crystal; case; functional; largest F–Ta–H bond angle [°]
gaseous TaHF3⁻; singlet, anion of: trifluorohydridotantalum; ωB97X-D3(BJ); 154